Simulation summary

r2SCAN predicts that a nanosheet of MoWAs2I2 (remark: doubtful: it includes the strain energy of another functional's geometry) has a formation enthalpy of 0.10 eV/atom.
PBE gives PtSeTe [P3m1] a formation enthalpy of -0.38 eV/atom.
PBEsol gives SrLiNaGeS4 [I-4] a formation enthalpy of -1.23 eV/atom.
MACE-MPA-0+D3(BJ) (machine-learned potential) gives Rb2ZnNiCl6 [P-3m1] a formation enthalpy of -1.54 eV/atom.
r2SCAN+rVV10 predicts that GaIn3S4 [P3m1] (remark: doubtful: it includes the strain energy of another functional's geometry) has a formation enthalpy of -0.73 eV/atom.
PBEsol gives Zr4PbSnBa2O12 [Amm2] a formation enthalpy of -2.99 eV/atom.
MACE-MPA-0 (machine-learned potential) predicts that TiW3Si2C6 [P31m] has a formation enthalpy of 0.17 eV/atom.
PBE gives B4P3N [P-43m] a formation enthalpy of -0.28 eV/atom.
PBEsol gives sodium iodide (NaI) [Fm-3m] a formation enthalpy of -1.41 eV/atom. In the lab, it shows a formation enthalpy of -69 kcal/mol (rock salt).
rev-vdW-DF2 predicts that WNbTe4 [Cm] (remark: doubtful: it includes the strain energy of another functional's geometry) has a formation enthalpy of -0.15 eV/atom.
BLYP gives Tl2Na8ClF7Br2 [Pm] (remark: doubtful: it includes the strain energy of another functional's geometry) a formation enthalpy of -2.33 eV/atom.
PET-MAD-S 1.6+D3(BJ) (machine-learned potential) predicts that Ga2SeS [C2/m] has a formation enthalpy of -0.76 eV/atom.